Calculated properties

Within LDA, the (110) surface plane of RhCoZnAl (F-43m) (4.1 Å film) is found to have a total magnetic moment per atom of 0.28 μ_B/atom.